First-principles data

## BiSb3Se3Te3 (Cm, no. 8)
PET-MAD-S 1.6+D3(BJ) (machine-learned potential) results
remark: without LO-TO splitting
maximum zone-center phonon frequency (no LO-TO splitting): 193 cm⁻¹